Simulation summary

According to r2SCAN+SOC, the (100) surface of Hg3Zn2Te5 [I-4m2] (6.7 Å film) (remark: doubtful: it includes the strain energy of another functional's geometry) has a surface energy of 0.23 J/m².

According to r2SCAN+SOC, a (100)-oriented surface of ZrAuCu [I4mm] (d_slab = 3.4 Å) has a work function of 3.69 eV.

At the GAM level, the V(Al)^{0} defect (next to 1 Ga and 3 Te) in Ga3AlTeSe3 [P3m1] (64 atoms per supercell, pure elements as reference) (remark: doubtful: it includes the strain energy of another functional's geometry) shows a formation energy of 0.36 eV.

According to TM, Ga substituting for Ge (site 3 of 3) in Co7NiSiGe3 [Pm] (1 in 6) has a density of states within about 0.4 eV of the Fermi level of 0.851 states/eV per atom, a spin polarisation near the Fermi level of -19.35 %, a net spin moment of the cell of 8.528 μB and a largest spin moment on one atom of 0.891 μB.

At the PBEsol level, Sr substituting for Y in YNi2Zn3 [P6/mmm] (1 in 6) shows a substitution energy of 1.25 eV.

According to r2SCAN, a (100)-oriented surface of Rb2RuCl4Br2 [I4/mmm] (d_slab = 14.2 Å) has a mean distance to the nearest neighbour of 2.627 Å, a distance between the film's outermost nuclei of 14.07 Å and a shortest distance between two atoms of 2.314 Å.

At the r2SCAN level, the V(Ta)^{0} defect (site 3 of 7) in Ta13Nb3 [Amm2] (32-atom simulation cell, Ta-rich chemical potentials) shows a formation energy of 2.93 eV.

At the HISS level, a (100)-oriented surface of YGeS [I4/mmm] (d_slab = 5.6 Å) shows a work function of 4.19 eV.

According to rVV10, a freestanding sheet of YInSe3 [P3m1] (1-layer) (remark: doubtful) has an electron affinity of 6.46 eV.

At the rVV10 level, Hg substituting for Sb in tetradymite-type Sb2SeTe2 [R-3m] (1 in 14) shows a lattice constant a of 4.284 Å, a lattice constant c of 30.15 Å, a mean distance from the doped site to its 6 nearest neighbours of 3.106 Å and a change in volume per atom of -0.717 %.

At the r2SCAN level, the I(Hg)^{0} defect in KHgC2N2I [Cmcm] (28-atom supercell) shows a mean outward shift of the defect site's first shell of neighbours of 0.221 Å and a largest shift of a host atom of 0.283 Å.

At the PBEsol level, Ni substituting for Co (site 5 of 7) in CoCu [P3m1] (14.3% Ni) shows a lattice constant a of 2.474 Å, a lattice constant c of 28.70 Å, a mean distance from the doped site to its 12 nearest neighbours of 2.475 Å and a change in volume per atom of 0.030 %.

According to r2SCAN, rhombohedral LaGaO3 [R-3c] has a formation energy of -2.97 eV per atom.

According to r2SCAN+D3(BJ), the Te(S) defect in SnS2 [C2/m] (on 1 of 24 sublattice sites) has a substitution energy of 0.64 eV.

According to rSCAN, the O(As) defect in IrAsTe [P2_13] (on 1 of 8 sublattice sites) (remark: doubtful: the moment doesn't fit the electron count, so bands are partly filled on this k-mesh) has a net spin moment of the cell of 0.778 μB and a largest spin moment on one atom of 0.181 μB.

At the optB88-vdW level, AlB2 [P6/mmm] shows a computed band gap of 0.00 eV.

At the optB86b-vdW level, BaMo3Se3 [P6_3/m] shows a density of states within about 0.4 eV of the Fermi level of 0.481 states/eV per atom.

At the r2SCAN+D3(BJ) level, the Ta(W) defect in Sr2CaWN4 [Pmn2_1] (on 1 of 4 sublattice sites) shows a net spin moment of the cell of 0.992 μB and a largest spin moment on one atom of 0.330 μB.

According to BEEF-vdW, a (110)-oriented surface of MnFe2PdNi2 [P4/mmm] (d_slab = 3.7 Å) has a net magnetic moment of 2.00 μB per atom.

At the HSE06 level, Ag2CuPO4 [P1] shows a computed widest gap near the Fermi level of 1.593 eV and a computed gap between filled and empty levels of 1.593 eV.

According to PBEsol, Cl substituting for C in Nb8CN4 [P4/mmm] (1 in 4) has a density of states within about 0.4 eV of the Fermi level of 0.602 states/eV per atom.

According to MACE-MPA-0 (machine-learned potential), the Co(Ga) defect in L12 Fe3Ga [Pm-3m] (on 1 of 8 sublattice sites) has a substitution energy of 0.79 eV.

At the HSE06 level, a (11-20)-oriented surface of CoPt2Cu [R3m] (d_slab = 8.0 Å) (remark: doubtful) shows a spin polarisation near the Fermi level of -11.59 %.

At the r2SCAN level, a (110)-oriented surface of Mg3BN3 [P4/mmm] (d_slab = 8.7 Å) shows an ionization potential of 3.89 eV.

At the HISS level, S substituting for Br in a sheet of RhBr3 (1 in 24) (remark: doubtful) shows an electron affinity of 5.11 eV.

At the OFR2 level, the (10-10) surface of Ca2Mg3Zn [P63/mmc] (15.9 Å film) shows a work function of 3.12 eV.

At the HSE06 level, Ti2TaCo3 [Imma] shows a computed band gap of 0.00 eV.

According to r2SCAN+rVV10, a (10-10)-oriented surface of SrNiO3 [P6_3mc] (d_slab = 18.5 Å) has an electron affinity of 2.89 eV.

At the HSEsol level, the Cd(Mg) defect in MgLa2CBi [P4/mmm] (on 1 of 6 sublattice sites) shows a density of states within about 0.4 eV of the Fermi level of 0.346 states/eV per atom.

At the HSE06 level, the Au(Co) defect in HfFeCo4 [F-43m] (on 1 of 16 sublattice sites) (remark: doubtful: the cells may be in different spin or electronic states, so their differences needn't come from the stated change) shows a substitution energy of -0.78 eV.

At the HSE06 level, Sb substituting for Si in LaCu6Si2 [P4/mmm] (25% Sb) shows a density of states within about 0.4 eV of the Fermi level of 0.294 states/eV per atom.

At the MACE-MPA-0 (machine-learned potential) level, Pd10Pb2BiSb [I4/mmm] shows a volume of 18.7 Å³ per atom.